Calculated properties

crystal; symmetry; system; functional; remark; result
Au2Sb; P63/mmc; -; r2SCAN; -; density of electronic states g(E) within roughly 0.2 eV on either side of the Fermi level 0.315 states/eV per atom
(110) orthorhombic Ca2NiCuSn4 surface; Amm2, No. 38; 7.8 Å film; r2SCAN+rVV10; -; density of electronic states g(E) within roughly 0.2 eV on either side of the Fermi level 0.602 states/eV per atom
tetragonal V2Au3; P4/nmm, No. 129; -; r2SCAN; doubtful: the cells may be in different spin or electronic states, so their differences needn't come from the stated change; "density of electronic states g(E) within roughly 0.2 eV on either side of the Fermi level 0.733 states/eV per atom; electron spin polarization in an energy window around EF 45.32 %"
WNi3; P63/mmc; (0001) surface, 6.3 Å film; TM; -; density of electronic states g(E) within roughly 0.2 eV on either side of the Fermi level 0.675 states/eV per atom
LaYGe3; Cmcm; (001) surface, 6.0 Å film; PBEsol; doubtful; density of electronic states g(E) within roughly 0.2 eV on either side of the Fermi level 0.729 states/eV per atom
cubic Ba2CaFeO6; Fm-3m, No. 225; -; LDA; -; "density of electronic states g(E) within roughly 0.2 eV on either side of the Fermi level 0.451 states/eV per atom; electron spin polarization in an energy window around EF -78.73 %; largest on-site spin moment 2.203 Bohr magnetons"
Co2Ni7; -; (11-20) film, about 8 Å thick ({211} on the underlying cubic axes), with Al for the outermost Ni; PBEsol; -; "density of electronic states g(E) within roughly 0.2 eV on either side of the Fermi level 1.231 states/eV per atom; electron spin polarization in an energy window around EF -58.27 %; largest on-site spin moment 1.692 Bohr magnetons"
(10-11) rhombohedral IrCo surface; R-3m, No. 166; 6.8 Å film; PBEsol; -; "density of electronic states g(E) within roughly 0.2 eV on either side of the Fermi level 1.262 states/eV per atom; electron spin polarization in an energy window around EF -24.41 %; largest on-site spin moment 1.683 Bohr magnetons"
Ge6SiC; R3m; -; PBEsol; -; density of electronic states g(E) within roughly 0.2 eV on either side of the Fermi level 0.085 states/eV per atom
ZrNbN; P4/nmm; (110) surface, 9.3 Å film; HSE06; -; density of electronic states g(E) within roughly 0.2 eV on either side of the Fermi level 0.390 states/eV per atom
(110) monoclinic Pt2Pd2Sn surface; C2/m, No. 12; 10.2 Å film; HSE06; -; density of electronic states g(E) within roughly 0.2 eV on either side of the Fermi level 0.434 states/eV per atom
monoclinic MoReS3Se; P2/m, No. 10; freestanding sheet, 4 layers; HSE06+D3(BJ); -; density of electronic states g(E) within roughly 0.2 eV on either side of the Fermi level 0.396 states/eV per atom
ScHf5C6; -; (010) thin film, about 10 Å thick ({110} on the underlying cubic axes), with Ti for the outermost Hf; PBEsol; -; density of electronic states g(E) within roughly 0.2 eV on either side of the Fermi level 0.467 states/eV per atom
(010) B19′ TiPd surface; -; 13.6 Å film; r2SCAN; -; density of electronic states g(E) within roughly 0.2 eV on either side of the Fermi level 1.188 states/eV per atom
(100) tetragonal Zr2PtGa2 surface; P4/mbm, No. 127; 6.5 Å film; r2SCAN; -; density of electronic states g(E) within roughly 0.2 eV on either side of the Fermi level 0.805 states/eV per atom
(11-20) rhombohedral TiCoSi4 surface; R-3m, No. 166; 9.0 Å film; HSE06; -; density of electronic states g(E) within roughly 0.2 eV on either side of the Fermi level 0.357 states/eV per atom